At the DFT-PBEsol level, tetragonal CsSrH₂F (P4/mmm, tetragonal) (remark: without LO-TO splitting) shows a highest zone-center phonon of 1049 cm⁻¹.

At the DFT-PBEsol level, rhombohedral NaInS₂ (R3m, rhombohedral) shows an elastic constant C13 of 20.92 GPa, an elastic constant C33 of 94.36 GPa, an elastic constant C44 of 12.38 GPa, a Poisson's ratio (Hill average) of 0.303, a longitudinal speed of sound in a polycrystal of 4.522 km/s and a transverse speed of sound in a polycrystal of 2.402 km/s.

At the DFT-HSE06 level, cubic Nb₂Ru₆B (Fm-3m, cubic) shows a Poisson's ratio (Hill average) of 0.267, a longitudinal speed of sound in a polycrystal of 6.978 km/s, a transverse speed of sound in a polycrystal of 3.934 km/s and an elastic Debye temperature of 547.7 K.

At the DFT-HSE06 level, monoclinic NaInSTe (Cc, monoclinic) shows a mean distance from the Na site to its 4 nearest neighbours of 2.961 Å.

At the DFT-r2SCAN level, tetragonal ordered ZnSn₀.₅Si₀.₅As₂ (I-4, tetragonal) shows a lowest optical phonon at the zone centre (negative if imaginary) of 72.86 cm⁻¹, a mean lattice thermal conductivity at 300 K of 15.05 W/(m K), a lattice thermal conductivity across the c axis at 300 K of 15.04 W/(m K), a lattice thermal conductivity along the c axis at 300 K of 15.07 W/(m K) and a mean lattice thermal conductivity at 300 K with a single isotope of each element of 15.54 W/(m K).

According to DFT (LDA), orthorhombic Cu₂SO (Fmmm, orthorhombic) has a theoretical band gap of 0.00 eV.

At the DFT-r2SCAN level, GaTaO4 (C2/m) (remark: without LO-TO splitting) shows a highest zone-center phonon of 938 cm⁻¹.

According to DFT-HSE06, tetragonal Pb₂GeSSe₂ (I4mm, tetragonal) has a theoretical smallest direct gap of 1.405 eV.

At the DFT (LDA) level, Pt3Rh (Pm-3m) shows a density of states within about 0.2 eV of the Fermi level of 1.729 states/eV per atom and a mean Fermi velocity of 3.654 10⁵ m/s.

At the DFT-r2SCAN level, rhombohedral ZnSnPAs (R3m, rhombohedral) shows a volume of 24.0 Å³ per atom.

According to DFT-HSE06, Mg2NiCu (Fm-3m) (remark: without LO-TO splitting) has a highest zone-center phonon of 295 cm⁻¹.

According to DFT-HSE06, orthorhombic ordered Al₀.₆Ga₀.₄P₀.₂As₀.₈ (Imm2, orthorhombic) has a theoretical smallest direct gap of 2.103 eV.